At the DFT (r2SCAN) level, LiMgFeH7 (Pmn21) shows a net magnetization of 0.00 μB/atom.
At the r2SCAN+rVV10 level, the sodium lanthanum gadolinium telluride Na2LaGdTe4 (No. 66) shows a net magnetization of 0.00 μB/atom.
At the DFT (r2SCAN) level, the lithium lanthanum oxide LiLa3O (No. 221) shows a net magnetization of 0.00 μB/atom.
At the DFT (r2SCAN) level, the bismuth copper sulfide Bi2Cu7S7 (No. 160) shows a net magnetization of 0.00 μB/atom.
At the r2SCAN+U level, the iron vanadium oxide Fe2V4O13 (No. 5) shows a net magnetization of 0.00 μB/atom.
At the r2SCAN+rVV10 level, Zn2NBr (No. 122) shows a net magnetization of 0.00 μB/atom.
At the DFT (r2SCAN) level, intermetallic NaSrCdBi (No. 216) shows a net magnetization of 0.00 μB/atom.
At the r2SCAN+rVV10 level, K3LuI6 (C2) shows a net magnetization of 0.00 μB/atom.
According to DFT (r2SCAN), RbAlF4 (I4/mcm) has a net magnetization of 0.00 μB/atom.
According to r2SCAN+U, the rubidium iron fluoride RbFeF4 (No. 123) has a net magnetization of 0.00 μB/atom.
When Fe3Ge (Pm-3m) is measured, the saturation moment per atom is 1.65 μB (cubic). At the DFT (PBE) level, Fe3Ge (Pm-3m) shows a net magnetization of 1.60 μB/atom.
According to DFT (r2SCAN), intermetallic PmPd2Cu3 (No. 44) (remark: 4f moments left out) has a net magnetization of 0.00 μB/atom.
At the hybrid DFT (HSE06) level, Tl3AsO3 (No. 173) shows a net magnetization of 0.00 μB/atom.
According to DFT (r2SCAN), the calcium copper oxide CaCu3O4 (No. 223) has a net magnetization of 0.00 μB/atom.
At the hybrid DFT (HSE06) level, Sr3MgPbSn (Pmc21) shows a net magnetization of 0.00 μB/atom.
According to r2SCAN+rVV10, K2Na2SiSe4 (Ibam) has a net magnetization of 0.00 μB/atom.
According to r2SCAN+rVV10, the cesium magnesium hydride Cs2MgH4 (No. 139) has a net magnetization of 0.00 μB/atom.
At the DFT (PBE) level, Li3YNiSi2 (P4/nmm) shows a net magnetization of 0.00 μB/atom.
According to DFT (r2SCAN), the cesium bismuth fluoride Cs3BiF6 (No. 223) has a net magnetization of 0.00 μB/atom.
According to DFT (PBE), K2CrSe2 (Cmc21) has a net magnetization of 0.00 μB/atom.
At the DFT (r2SCAN) level, the cesium silver rhodium chloride Cs2AgRhCl6 (No. 225) shows a net magnetization of 0.00 μB/atom.
At the r2SCAN+rVV10 level, the cesium platinum iodide Cs3PtI (No. 221) shows a net magnetization of 0.00 μB/atom.
According to r2SCAN+U, the sodium vanadium fluoride Na5V2F9 (No. 8) has a net magnetization of 0.00 μB/atom.
According to HSE06+D3, the bismuth sulfide Bi2S3 (No. 166) has a net magnetization of 0.00 μB/atom.
According to r2SCAN+U, the lithium chromium molybdenum oxide Li2CrMoO4 (No. 166) has a net magnetization of 0.00 μB/atom.
At the r2SCAN+rVV10 level, the yttrium ruthenium phosphide YRu4P12 (No. 204) shows a net magnetization of 0.00 μB/atom.
At the DFT (PBE) level, intermetallic Mn4RuPt3 (No. 139) shows a net magnetization of 0.00 μB/atom.
At the r2SCAN+D4 level, NbBr2Cl2 (No. 8) shows a net magnetization of 0.00 μB/atom.
According to DFT (r2SCAN), Tl2MgO4 (Fd-3m) has a net magnetization of 0.00 μB/atom.
At the DFT (r2SCAN) level, ReSiB (No. 107) shows a net magnetization of 0.00 μB/atom.
At the r2SCAN+rVV10 level, the radium tin chloride RaSnCl6 (No. 166) shows a net magnetization of 0.00 μB/atom.
According to r2SCAN+rVV10, Cs2GeTeO6 (P-31c) has a net magnetization of 0.00 μB/atom.